At the HSE06 on r2SCAN geometries level, a Ga atom (bonded to 5 O; 2.31 Å from the defect) at an O vacancy holding two H (charge 0; as two H on metals; the missing O was bonded to 3 In and 1 Zn; nearest metals Zn at 1.9 Å, In at 2.2 Å, In at 2.2 Å, In at 2.3 Å and Ga at 3.1 Å) in melt-quenched amorphous InGaZnO4 (quench rate 3 K/ps) (remark: such values missed their lab check; a learned potential made the glass) shows a ⁷¹Ga quadrupolar coupling constant C_Q of 18.9 MHz.
According to DD-PBE0 on r2SCAN geometries, an extra Cs atom in hydrogenated amorphous silicon carbonitride (SiCN:H) with 39% H (charge +1, Fermi level at mid-gap, mean over cells' lowest sites) (remark: not checked against measurements; the glass is a bond-switching model; the glass settled further in some cells) has a solution energy (atomic Cs reference) of -1.47 eV.
At the HSE06 ΔSCF on r2SCAN geometries level, Si_In-Si_In in bixbyite indium sesquioxide (Ia-3) (charge +2, on the In site with 6 O at 2.13 to 2.23 Å, atom: Si with 4 O at 1.66 to 1.69 Å, part of the defect) (remark: such values missed their lab check; the frozen core may make Si's shifts 10 to 20% too large) shows a Si 2p core-level binding energy shift relative to substitutional Si on the In site in charge state +1 of -0.28 eV.
According to r2SCAN ΔSCF on r2SCAN+rVV10 geometries, a C atom (in C14H17Ru; bonded to H, 2 C and Ru, and to Ru of the surface) of the adsorbed product of the step Ru(EtCp)2 → C14H17Ru* + H* (Ru(EtCp)2 dissociates at a C-H bond of an ethyl's CH3) on Ru(0001), with a quarter layer of O in hcp hollows (2×2) (coverage 0.99 per nm²) (remark: its lab check passed, but had no case like this; the product may have lower forms) has a C 1s core-electron binding energy (CEBE) from EF on a scale anchored to one measured line of 284.42 eV.
According to PBEsol on r2SCAN geometries, slip by 1/3[-1-123] on (11-22) in Si (P63/mmc) (between atomic planes 1.23 Å apart) (remark: not checked against measurements) has an unstable stacking fault energy γ_usf with relaxation only normal to the slip plane of 2295 mJ/m².
According to DLPNO-CCSD(T)/CBS//B3LYP-D4 plus ωB97M-V/SMD solvation, the aqueous reaction H2O2 + H16O2Si10 (SMILES O[Si]1(O)[SiH]2[SiH2][SiH]3[SiH2][SiH]([SiH2]2)[SiH2][SiH]1[SiH2]3) → H2O + H16O3Si10 (SMILES O[Si]1(O)O[SiH]2[SiH2][SiH]3[SiH2][SiH]([SiH2]2)[SiH2][SiH]1[SiH2]3) (1 M undissociated species in pure water, implicit solvent only) (remark: checked against only a few measurements) has a reaction free energy at 25 °C of -522.5 kJ mol⁻¹.
According to DFT (PBEsol), S substituting for Co at the Σ9 (221)[1-10] symmetric tilt grain boundary in fluorite CoSi2 (solute coverage of one atom per 1.27 nm²) (remark: not checked against measurements) has a change in ideal work of separation per segregant atom, Rice-Wang thermodynamic model, segregant remaining at its as-fractured site (negative if embrittling) of -2.20 eV.
According to r2SCAN meta-GGA, the point defect Cu_Hf in baddeleyite-type hafnium dioxide (lowest-energy configuration for each charge state) (remark: the spin is unsure; the supercell may bias an open shell's anisotropy; not checked against measurements) has a gradient of formation energy against tensile biaxial strain, (001) plane, charge -1, p-type limit (EF at VBM) of 68 meV/% and a slope of defect formation energy vs. tensile strain, uniaxial stress along [100], charge -1, Fermi level at the valence band edge of -31 meV/%.